Calculated properties

At the HSE06 level, orthorhombic titanium palladium boride (Ti2PdB2) (space group Cmmm) shows a volume of 11 Å³/atom.
At the HSE06 level, hexagonal hafnium palladium nitride (Hf2PdN) (space group P63/mmc) shows a density of states within about 0.2 eV of the Fermi level of 0.509 states/eV per atom.
According to r²SCAN, Sr2LuFeO6 (space group Fm-3m) (remark: not the ground state) has a mean electron effective mass of 0.87 m_e.
According to AM05, cubic zirconium titanium oxide (Zr3TiO8) (space group P-43m) ((001) biaxial strain, ε∥ = +1.6%, ε⊥ = 0) has an energy relative to the unstrained cell of 8.084 meV/atom and a mean in-plane stress, positive in tension of 7.714 GPa.
At the B1WC level, orthorhombic calcium lead hafnium oxide (CaPbHf2O6) (space group Imm2) ((100)-plane biaxial strain: +3%) shows a calculated band gap of 4.3 eV.
At the HSE06 level, tetragonal chromium carbide (CrC4) (space group P4/mnc) (remark: doubtful) shows a formation energy of 1.0 eV/atom.
At the vdW-DF2 level, tetragonal potassium tantalum phosphide (KTaP2) (space group I-42d) shows a lowest optical phonon at the zone centre (negative if imaginary) of 47.63 cm⁻¹.
At the TM level, tetragonal intermetallic VPd2Au (space group P4/mmm) shows a volume of 15 Å³/atom.
At the PBEsol level, PdCu2 (space group C2/m) (at 2 GPa) (remark: without LO-TO splitting) shows a highest zone-center phonon frequency of 257 cm-1.
According to HSE06, orthorhombic indium aluminum nitride (InAl3N4) (space group Amm2) (uniaxial strain ε = -2.4% along [100]) has a calculated smallest direct gap of 3.086 eV.
According to PBEsol, rhombohedral Ba2AgO2F (space group R-3m) has a volume of 22 Å³/atom.
According to PBEsol, trigonal gold chromium oxide (Au2CrO2) (space group P-3m1) (remark: without LO-TO splitting) has a highest zone-center phonon frequency of 551 cm-1.